First-principles data

When monoclinic Al1 B1 Bi2 Ca2 O8 (space group Cm) is calculated with DFT (r2SCAN) (remark: doubtful), the direction-averaged hole mass m_h (harmonic mean) is 2.950 m₀. We ran r2SCAN+D3(BJ) on BiSb3Se6 (space group Pm) and found that its direction-averaged hole mass m_h (harmonic mean) is 0.229 m₀, its G_H is 19.36 GPa, its VRH Young's modulus is 47.73 GPa and its Hill-averaged Poisson ratio is 0.233. When rhombohedral Ca1 Cd2 Se4 Zn1 (space group R3m) is calculated with WC, the direction-averaged hole mass m_h (harmonic mean) is 0.470 m₀. We ran DFT (LDA) on orthorhombic Al1 Ga2 N4 Sc1 (space group Amm2) and found that its direction-averaged hole mass m_h (harmonic mean) is 1.682 m₀. When trigonal Ga5 In3 N8 (space group P3m1) is calculated with DFT (LDA), the direction-averaged hole mass m_h (harmonic mean) is 0.322 m₀. When orthorhombic Hf1 O1 Pb2 S3 (space group Immm) is calculated with DFT (r2SCAN), the direction-averaged hole mass m_h (harmonic mean) is 0.298 m₀. When orthorhombic Au1 K1 S1 Se1 (space group Pmc21) is calculated with DFT (r2SCAN), the direction-averaged hole mass m_h (harmonic mean) is 1.782 m₀, the maximum zone-centre vibrational frequency of the computational cell is 315.0 cm⁻¹ and the mixing energy relative to KAuSe2 and KAuS2 in the P4/mbm structure is 3.647 meV/atom. When FrCsBaSrF6 (space group F-43m) is calculated with DFT-PBEsol (remark: doubtful), the direction-averaged hole mass m_h (harmonic mean) is 1.395 m₀. We ran hybrid DFT (HSE06) on monoclinic Al1 As3 Ga4 N1 P1 (space group Cm) and found that its direction-averaged hole mass m_h (harmonic mean) is 0.333 m₀ and its mixing energy relative to Ga5NPAs3 and Al5NPAs3 in the Cm structure is 27.45 meV/atom. We ran DFT (LDA) on HfSn2GeO8 (space group Immm) and found that its direction-averaged hole mass m_h (harmonic mean) is 1.593 m₀. When rhombohedral Cl6 In1 K1 Rb2 (space group R-3) is calculated with DFT (r2SCAN) (remark: doubtful), the direction-averaged hole mass m_h (harmonic mean) is 3.103 m₀. When LaLuCu2O2Se2 (space group P4mm) is calculated with WC, the direction-averaged hole mass m_h (harmonic mean) is 0.482 m₀. When trigonal Ba1 P2 S8 Ti1 (space group P-3) is calculated with DFT (r2SCAN), the direction-averaged hole mass m_h (harmonic mean) is 1.056 m₀. When orthorhombic Al2 B4 N3 P3 (space group C222) is calculated with DFT (r2SCAN), the direction-averaged hole mass m_h (harmonic mean) is 0.540 m₀, the G_H is 125.6 GPa, the VRH Young's modulus is 308.2 GPa, the Hill-averaged Poisson ratio is 0.227 and the longitudinal acoustic velocity (polycrystalline average) is 10.63 km s⁻¹. When Cd3Hg2SeTe4 (space group I-4m2) is calculated with r2SCAN+rVV10, the direction-averaged hole mass m_h (harmonic mean) is 0.128 m₀. We ran DFT-PBEsol on trigonal Al2 Mg1 O6 Zr1 (space group P-3m1) (remark: doubtful) and found that its direction-averaged hole mass m_h (harmonic mean) is 1.960 m₀.